{"compound": "Hf₃SnO₈", "space_group": "I4̄2m, #121", "method": "hybrid DFT (HSE06)", "theoretical band gap [eV]": 5.49}
{"compound": "C6N16", "space_group": "P63/m", "method": "DFT (r2SCAN)", "bulk modulus [GPa]": 9}
{"compound": "InWO₄", "space_group": "P2/c, #13", "method": "DFT (r2SCAN)", "density [g/cm³]": 8.33, "energy above competing phases [meV/atom]": 73, "cohesive energy [eV/atom]": 5.63, "states at Fermi level [per eV per atom]": 0.26}
{"compound": "ScNiP", "space_group": "Pnma, #62", "system": "(112) face, NM calculation", "method": "DFT (r2SCAN)", "work function [eV]": 3.86}
{"compound": "Nb3Co4B7", "space_group": "Cmcm", "method": "DFT (r2SCAN)", "bulk modulus [GPa]": 297}
{"compound": "Sb₂O₂Se", "space_group": "I4/mmm, #139", "method": "r2SCAN+rVV10", "formation energy [eV/atom]": -0.94}
{"compound": "YW₁₅Rh₄₈", "space_group": "Fmm2, #42", "method": "DFT (r2SCAN)", "shear modulus [GPa]": 145, "Young's modulus [GPa]": 374}
{"compound": "Pb9Ti7O32", "space_group": "Fmm2", "system": "no spin", "method": "hybrid DFT (HSE06)", "density [g/cm³]": 7.69}
{"compound": "bismuthyl nitrate (BiO(NO₃))", "space_group": "Pcca, #54", "method": "r2SCAN+D4", "formation energy [eV/atom]": -0.79}
{"compound": "RbAg3Te2", "space_group": "C2/m", "method": "hybrid DFT (HSE06)", "theoretical band gap [eV]": 0.96}
{"compound": "Fe₄AlSi₃", "space_group": "P4/mmm, #123", "system": "Si interstitial", "method": "DFT (r2SCAN)", "volume that one added Si atom takes up [Å³]": 26.7, "change of the cell's net moment with one Si atom added [μB]": 3.2}
{"compound": "Zn5In2Te8", "space_group": "I-4m2", "method": "hybrid DFT (HSE06)", "theoretical least direct gap [eV]": 1.46, "theoretical band gap with spin-orbit coupling [eV]": 1.20}